orthorhombic Co₆FeMn₅ (Cmmm, no. 65) by r2SCAN meta-GGA => mean formation energy of a set of vacancies 2.28 eV
hexagonal Al₃Pd₂Ca (P6/mmm, no. 191) by r2SCAN meta-GGA => mean formation energy of a set of vacancies 1.40 eV